DFT results

1. a-InGaZnO (In:Ga:Zn = 1:4:1), O atom (bonded to 3 Ga at 1.87 to 1.93 Å), defect-free, melt-quenched sample 2: HSE06 on r2SCAN geometries (remark: such values missed their lab check; a learned potential made the glass) ¹⁷O NMR quadrupolar coupling parameter C_Q 5.50 MHz